Computed values

At the r²SCAN level, Bi2CuPd5 (Pmma) shows an atomic volume of 17.1 Å3/atom.
According to r²SCAN, AsKPt (P63/mmc) (no spin) has a density ρ of 6.59 g cm⁻³, an E_coh of 3.65 eV/atom and a total density of states (TDOS) at EF of 0.74 per eV per atom.
According to r2SCAN0, Al3Cs2F12Na (P4332) has a calculated minimum direct energy gap of 10.55 eV, a density ρ of 3.90 g cm⁻³ and an energy relative to competing phases of 38 meV atom⁻¹.
At the PBE level, ZrTa5B4 (Amm2) shows a magnetic moment of 0.00 μB/atom.
According to r2SCAN+rVV10, CaNi3 (R-3m) has a magnetic moment of 0.26 μB/atom.
At the PBE level, RbScTe2 (R-3m) shows an E_f of -1.24 eV/atom.
At the r²SCAN level, FOY (I-4m2) shows a magnetic moment of 0.00 μB/atom.
According to r²SCAN, VFe (Pm-3m) has a density ρ of 7.00 g cm⁻³, an energy relative to competing phases of 55 meV atom⁻¹, an E_coh of 4.72 eV/atom and a total density of states (TDOS) at EF of 0.83 per eV per atom.
According to HSE06, HfMoO7Te (R3) has a calculated band gap Eg of 5.49 eV.
According to r²SCAN, B6Mg3Mo2 (Cmmm) has a G of 142 GPa and an elastic modulus of 331 GPa.
According to r²SCAN, NpNiSi (Pnma) has an atomic volume of 17.0 Å3/atom.
According to HSE06, KLaSe4Si (P21) has a calculated minimum direct energy gap of 3.13 eV.
At the PBE level, CrCs2F6Na (R-3m) shows a density ρ of 4.20 g cm⁻³, an energy relative to competing phases of -29 meV atom⁻¹ and an E_coh of 4.18 eV/atom.
According to r2SCAN+rVV10, Be2CN2Ti2 (R-3m) has an E_f of -1.28 eV/atom.
According to r²SCAN, Co3Ir2MnTa2 (Fmmm) has an atomic volume of 13.4 Å3/atom.
According to r²SCAN, KH4BO4 (I41/a) has a density ρ of 2.06 g cm⁻³ and an E_coh of 4.42 eV/atom.
According to r2SCAN+U, Mn3O5 (P2/c) has a maximum magnetic moment on an individual atom of 3.41 Bohr magnetons, a magnetization of 1.58 T and an E(lowest non-FM order) − E(FM) of 12.7 meV per magnetic atom.
At the PBE level, Li4YF7 (F-43m) shows a calculated band gap Eg of 7.34 eV.
According to r²SCAN, NaNi4P3 (P4/mmm) has an E_f of -0.56 eV/atom.
According to r²SCAN, F6MnOs (P-1) has a density ρ of 5.58 g cm⁻³, an energy relative to competing phases of 28 meV atom⁻¹ and an E_coh of 4.34 eV/atom.
According to PBE, C15 Mn2Zr has a maximum magnetic moment on an individual atom of 0.91 Bohr magnetons, a magnetization of 0.41 T, a magnitude of the spin polarization at the Fermi level of 32 % and an E(lowest non-FM order) − E(FM) of 9 meV per magnetic atom.
According to r2SCANh, B13Li3N14 (P1) has a calculated band gap Eg of 3.85 eV.
At the r2SCAN+rVV10 level, F8PbSn (C2/c) shows an atomic volume of 12.7 Å3/atom.
According to r²SCAN, Li (Fm-3m) has an E_f of 0.00 eV/atom.
At the r2SCAN+rVV10 level, Bi2I2LuO4Tl (P4/mmm) shows an atomic volume of 21.1 Å3/atom.
According to r²SCAN, Al2H3O12P3 (P1) has an atomic volume of 13.5 Å3/atom.
At the HSE06 level, PbPdO2 (Imma) shows a calculated minimum direct energy gap of 1.70 eV, a density ρ of 9.43 g cm⁻³ and an energy relative to competing phases of 8 meV atom⁻¹.
According to PBE, MgS4SiSr (Ama2) has a density ρ of 2.64 g cm⁻³, an energy relative to competing phases of -3 meV atom⁻¹ and an E_coh of 4.21 eV/atom.
At the HSEsol level, AgBiSn2Se4 (R3m) shows a calculated minimum direct energy gap of 0.28 eV, a density ρ of 7.13 g cm⁻³ and an energy relative to competing phases of 31 meV atom⁻¹.
At the r2SCAN+D4 level, F3OSb (I-43m) shows a density ρ of 4.74 g cm⁻³ and an energy relative to competing phases of 22 meV atom⁻¹.
According to DD-r2SCANH with spin-orbit coupling, chalcopyrite InLiTe2 has a calculated band gap Eg of 2.44 eV. Experiment gives it a band gap of 1.46 eV (chalcopyrite).
According to r²SCAN, Bi2Cl9 (R-3) has an E_f of -0.70 eV/atom.